Simulation summary

crystal & symmetry & system & functional & remark & result \\
\hline
ordered Si1.5Ge0.5C(100) surface & I-4m2 & 4.9 Å thick & PBEsol & - & surface energy σ 1.56 J/m^2 \\
CuPt-ordered Ga0.5Al0.5As(11-20) surface & - & 12.0 Å thick & PBEsol & - & ionization potential (IP) 5.15 eV \\
CuPt-type In0.5Al0.5P(11-20) surface & - & 8.0 Å thick & LDA & doubtful: it includes the strain energy of another functional's geometry & surface energy σ 0.91 J/m^2 \\
molybdenum & - & (111)-oriented slab, approximately 13 Å thick, with In on the outermost Mo sites & PW91 & - & work function φ 4.41 eV \\
Sn4SSeTe2 & P2/m & Va_S (q = 0) center, (001) biaxial strain ε = -1.5% (indexed on the ordered crystal's axes), 32 atoms per cell, elemental reference states & MACE-MPA-0 (machine-learned potential) & - & formation energy 1.47 eV \\
AgCuAl & P3m1 & - & MACE-MPA-0 (machine-learned potential) & - & bulk modulus B_0 94 GPa \\
In2GaAl3P3As3(010) surface & Cm & 18.2 Å thick & HSE06 & - & calculated bandgap energy 1.80 eV \\
orthorhombic platinum monosilicide(010) surface & Pnma & 9.1 Å thick & PBE & - & surface energy σ 1.41 J/m^2 \\